Calculated properties

* methyl-functionalized amorphous SiO2 (model of SiOCH) with 2.8 Si-CH3/nm² and 1.4 OH/nm², RuO4 adsorbed on a full inhibitor layer of acetic acid (bound by AcOH + OH* → C2H3O2* + H2O; 0.7 per nm²), 1.45 nm² cell: transition-state theory on optB88-vdW//r2SCAN+rVV10 (remark: not checked against measurements; one patch of a glass that a learned potential made; the slab may have a lower form; with estimated vibrations) Arrhenius Ea for molecular desorption at 250 °C 0.59 eV, log10 k_des (k_des in s⁻¹) for desorption of the intact molecule at 150 °C 8.4, log10 k_des (k_des in s⁻¹) for desorption of the intact molecule at 250 °C 9.8, log10 k_des (k_des in s⁻¹) for desorption of the intact molecule at 350 °C 10.6
* β-Si3N4(0001) slab carrying 6.0 OH and 6.0 NH surface groups per nm², reaction RuCpEt(CO)2 → Ru(C5H5)Et(CO)* + CO (RuCpEt(CO)2 = dicarbonyl(cyclopentadienyl)(ethyl)ruthenium), 1.50 nm² cell, gas at 10 Pa: transition-state theory on optB88-vdW//r2SCAN+rVV10 (remark: r2SCAN+rVV10 missed its lab check on sticking probabilities; the slab has a lower form; with estimated vibrations) log10 of the net turnover frequency in s⁻¹ at 150 °C, neglecting competing reactions -16.2, log10 of the net turnover frequency in s⁻¹ at 250 °C, neglecting competing reactions -13.3, log10 of the net turnover frequency in s⁻¹ at 350 °C, neglecting competing reactions -11.4, log10 of the net turnover frequency in s⁻¹ at 450 °C, neglecting competing reactions -9.9
* amorphous InGaZnO4 of low density (5.24 g/cm³), O atom (bonded to 2 In and 1 Ga; 3.24 Å from the defect) at an O vacancy holding one H (charge -1; as H on metal; the missing O was bonded to 1 Ga and 2 Zn; nearest metals Zn at 1.3 Å, Zn at 1.6 Å, Ga at 1.7 Å, In at 3.1 Å and Zn at 3.5 Å): HSE06 on r2SCAN geometries (remark: such values missed their lab check; a learned potential made the glass; metals trap two of the electrons, and in HSE06 such forms are almost never as stable as charge +1) C_Q(¹⁷O) 5.03 MHz
* Cu (Fm-3m), extrinsic stacking fault on (111): RPBE on r2SCAN geometries (remark: not checked against measurements) fault energy per unit area 42.0 mJ/m²
* bare Ru(0001), bis(diethylamino)silane adsorbed on a full inhibitor layer of (dimethylamino)trimethylsilane (bound by SiMe3(NMe2) → SiC5H14N* + ½ H2; 1.9 per nm²), less one molecule per cell,, 1.57 nm² cell: rev-vdW-DF2//r2SCAN+rVV10 (remark: not checked against measurements; the inhibitors move aside, over an unknown barrier) non-dissociative adsorption energy (negative if bound) -3.29 eV
* hydrogenated amorphous carbon (a-C:H) with 36% H (modelled as C96H54), one Ne atom, at one cell's lowest site, centred 2.42 Å from the nearest atom of the undisturbed glass, closest contact Ne to H 2.48 Å: r2SCAN on r2SCAN+rVV10 geometries (remark: not checked against measurements; the glass is a bond-switching model) solution energy (relative to the free gas, negative if bound) -0.03 eV
* breaking of the Si-N bond by OH⁻(aq) in SiN_x modeled as the cluster Si(NHSiH3)2(NH2)-NHSiH3, 3 further explicit waters, etchant at 1 mol/L, associative path: r2SCAN-D4/SMD//B3LYP-D4 (remark: this method missed its lab check) ΔGRC relative to isolated reactants (T = 25 °C) 25.0 kJ/mol, Gibbs energy of activation Δ‡G for TS1 measured from the isolated reactants (formation of the Si-O bond, 25 °C) 50.4 kJ/mol, free-energy difference at 25 °C (first intermediate, an adduct, minus separated reactants) 27.3 kJ/mol, TS2 free energy referenced to the free reactants (H-transfer step, T = 25 °C) 43.6 kJ/mol, Gibbs free energy change from the separated reactants to the second intermediate, an adduct, at 25 °C 44.4 kJ/mol, relative Gibbs energy of the post-reaction complex (25 °C, separated reactants as zero) -33.6 kJ/mol
* Si(100)-(2×1), with one H on each dimer atom, etch step H2O2(g) → H2O (near the surface, with no covalent bond to it) + O (on its neighbour Si and a further Si), with the surface's Si-Si parted (the first reaction of H2O2 near the Ge-Si back bond of (*Si)2(*SiH)GeH; Ge in place of the reacting Si atom), 1.18 nm² cell: HSE06-D3(BJ)//r2SCAN+rVV10 (remark: r2SCAN+rVV10 missed its lab check on barriers; another bond may react more easily) E(TS) − E(adsorbed state) 1.18 eV, TS energy relative to separated reactants 0.92 eV, reverse reaction barrier 5.72 eV, overall barrier (largest rise from any state to a later one) 1.18 eV
* the aqueous oxidation of the Si-Si bond of SiH2(OH)-Si(SiH3)3 (a cluster model of silicon) by peracetic acid, 3 further explicit waters, etchant at 1 mol/L, multistep oxidation: ωB97M-V/SMD//B3LYP-D4 (remark: this method missed its lab check) Gibbs free energy of activation ΔG‡ at 25 °C for the greatest climb from the reactants or any previously reached minimum 77.7 kJ/mol, log₁₀(k_TST/s⁻¹) per bond (25 °C, [etchant] = 1 M) -0.8, log10 k_Eyring (second order, per bond, k in L mol⁻¹ s⁻¹, dilute limit, 25 °C) -0.8
* m-HfO2, F at an interstitial site (F_i), net spin 1 μB at charge 0 and 0 μB at charge -1, in a metastable form at charge -1: DFT (r2SCAN) (remark: the host also self-traps holes; from an extrapolated curve; such barriers missed their lab check, and real ones can be far lower) classical h⁺ capture barrier (CCD curve crossing, q_initial = -1) 0.02 eV, non-radiative hole-capture barrier by Marcus theory, starting from charge state -1 0.04 eV
* neutral Li atom interacting with a neutral Zr atom in vacuum, lowest electronic state found, positive if the Zr end is positive: scalar-relativistic r2SCAN dipole moment at R = 2.4 Å -1.89 D
* amorphous TiO2 surface model with OH at 4.1 nm⁻² and a bound Mo(CO)5 species produced from Mo(CO)6 with loss of CO, reaction Mo(CO)5* + H2 → Mo(CO)4(H2)* + CO, 1.46 nm² cell: optB88-vdW//r2SCAN+rVV10 (remark: not checked against measurements; one patch of a glass that a learned potential made; the ligand could probably leave far faster unaided) surface reaction barrier starting from the adsorbed state 1.17 eV, TS energy relative to separated reactants 1.08 eV
* elementary step *MoO → *Mo + *O on Mo(321): rev-vdW-DF2 (remark: this method missed its lab check) intrinsic activation energy of the surface step, from the adsorbed reactant 0.59 eV
* reaction TiCpCl3* → Ti(cyclo[CCHCHCHCH])Cl3* + H* on Al-terminated Al3Ti(110): optB88-vdW//rev-vdW-DF2 (remark: this method puts whole depositions too far uphill) surface reaction energy ΔE, each adsorbate in its own cell -0.38 eV
* gas-phase reaction Al(CH3CH(CH3)O)(N(CH3)2)2 → Al(N(CH3)2)2(CH3CHO) + CH3: r2SCAN+rVV10//PBE0-D3(BJ) (remark: not checked against measurements) enthalpy of reaction at 298 K 320.8 kJ/mol
* tetragonal (P42/nmc) ZrO2 with Pb on 9.38% of the cation sites and compensating vacancies on 4.69% of the O sites, stress-free, one quasi-random Zr29Pb3O61 cell: DFT (r2SCAN) (remark: the same calculation in r2SCAN+rVV10 missed its lab check; the tetragonal cell is distorted, and is tetragonal only on average) energy above the polar orthorhombic phase (Pca2_1) -21.7 meV per formula unit
* amorphous indium-zinc oxide (1:3 In:Zn), O atom (bonded to 1 In and 3 Zn at 2.00 to 2.16 Å), defect-free, quenched sample 1: r2SCAN with semicore states (remark: such values missed their lab check; a learned potential made the glass; the sign means little, as η is near 1) C_Q(¹⁷O) 1.85 MHz
* rutile SnO2 (P42/mnm), Sn-site Mg (MgSn), charge -1, spin 1/2, about Cs symmetry, nucleus: Sn with 6 O at 2.01 to 2.08 Å, 4.66 Å from the atom with the most spin: r2SCAN on HSE06 geometries Voronoi atomic spin population ρ -0.001 electrons
* the reaction Si3H8* → SiH3SiH2* + SiH3* on Si-terminated ZrSi2(021) (axes c < a < b): rev-vdW-DF2 (remark: not checked against measurements; a pose with a barely broken bond is lower) surface reaction energy ΔE, each adsorbate in its own cell -1.77 eV
* the gas-phase reaction [Sr(OMe)2]2 → 2 Sr(OMe)2: a collision-limit estimate on ωB97M(2)//PBE0-D3(BJ) (remark: not checked against measurements) upper-bound log10 k(p→∞) at 200 °C, with k in s⁻¹ -6.7, upper-bound log10 k(p→∞) at 300 °C, with k in s⁻¹ -2.1, upper-bound log10 k(p→∞) at 400 °C, with k in s⁻¹ 1.2
* amorphous Al2O3 with 7.2 OH per nm², reaction O-H* + MoCl5 → O-MoCl4* + HCl at a full inhibitor layer of butanoic acid (bound by nPrCOOH + OH* → C4H7O2* + H2O; 4.5 per nm²), less one molecule per cell,, 1.11 nm² cell: r2SCAN+rVV10 (remark: not checked against measurements; an unconfirmed saddle; one patch of a glass that a learned potential made; the reference layer relaxed to a lower form; the slab has a lower form) TS energy relative to separated reactants 0.47 eV, surface reaction barrier starting from the adsorbed state 1.92 eV, ΔETS, inhibited minus uninhibited surface, each at its best site 1.78 eV
* ZrO2 (Pca2₁) doped with Sn at 3.12% of the cation sublattice, stress-free, one quasi-random Zr31SnO64 cell, uniform polarization reversal with oxygen crossing the cation planes, through Pbcm: r2SCAN+rVV10 (remark: not checked against measurements) polarization reversal barrier 129.4 meV per formula unit, ΔE between final and initial polarization states, E_final − E_initial, with dopants kept on their original sites 0.1 meV per formula unit, switched charge density along c divided by two (Ps) 67.4 μC/cm2
* a Si dangling bond (backed by two N and one O) with P in place of the Si near the interface of SiO2 on Si3N4, 0.7 Å into the amorphous Si3N4 from interface 2: DFT (r2SCAN) (remark: one site in one model; the glass itself may hold the carrier; the same calculation in HSE06 missed its lab check) E(-1/-2) − EV, with EV of amorphous Si3N4 3.07 eV
* ZnO, N–Cu defect pair (NO–CuZn), charge +2, spin 1, about Cs symmetry, nucleus: O with 4 Zn at 1.94 to 1.97 Å, 2.89 Å from the atom with the most spin, mean of 2 alike: r2SCAN on HSE06 geometries e²qQ/h for ¹⁷O 0.64 MHz, Voronoi atomic spin population ρ 0.017 electrons